Computed values

formula; symmetry; functional; shear modulus [GPa]; Young's modulus [GPa]
BeZn3S4; P-4m2, tetragonal; r²SCAN; 41; 106
Zn2Te3I4; P-3m1, trigonal; r²SCAN+D4; 9; 23